| Crystal | Symmetry | System | Method | Remark | Result |
|---|---|---|---|---|---|
| TiSb2 (titanium diantimonide) | I4/mcm, #140 | (101) slab, 10.8 Å thick layer | DFT (LDA) | doubtful: it includes the strain energy of another functional's geometry | surface energy 1.22 J/m² |
| Mo3S6Se2W | P3m1, #156 | neutral molybdenum-site vacancy (VMo) (site 2 of 3), vs. pure elements, 36 atoms/cell | PBE+D3(BJ) | - | formation energy 5.75 eV |
| tetragonal BaO2 | I4/mmm | Lu substituting for Ba, 1 in 8 | PBE0 | doubtful | calculated widest gap near the Fermi level 3.739 eV |
| F2PbS2Zr | - | neutral zirconium-on-lead antisite defect (ZrPb) in a sheet, cell size N_atoms = 24 | DFT-PBEsol | - | net spin moment of the cell 2 μB; largest spin moment on one atom 0.521 μB |
| ζ-C3Nb4 | - | (11-20) slab, 7.8 Å thick layer | DFT-PBE | doubtful: it includes the strain energy of another functional's geometry | surface energy 3.13 J/m² |
| C49 titanium disilicide | - | (001) slab, 7.2 Å thick layer | DFT-PBE | - | surface energy 1.60 J/m² |
| LiNaNbO6Ta | R3, #146 | - | DFT-PBE | - | volume 11.7 Å³ per atom |
| CuFe | R-3m, #166 | (11-20) slab, 4.9 Å thick layer | EAM (force field) | - | surface energy 1.70 J/m² |
| 4H-lead diiodide | - | freestanding sheet, 2 ML | DFT (LDA) | - | ionization energy 6.20 eV |
| O8SiSn3 | R-3, #148 | antimony replacing tin (SbSn), 1 of 6 replaced | DFT-PBE | doubtful: the moment doesn't fit the electron count, so bands are partly filled on this k-mesh | calculated widest gap near the Fermi level 0.536 eV; calculated gap between filled and empty levels 0.000 eV |
| C3Ta2Zr | P-3m1, #164 | (10-10) slab, 8.3 Å thick layer | DFT-PBE | doubtful: it includes the strain energy of another functional's geometry | surface energy 3.58 J/m² |
| HfZr2CN2 | Immm | (001) surface, 14.7 Å film | vdW-DF-cx | doubtful: it includes the strain energy of another functional's geometry | surface energy 2.82 J/m² |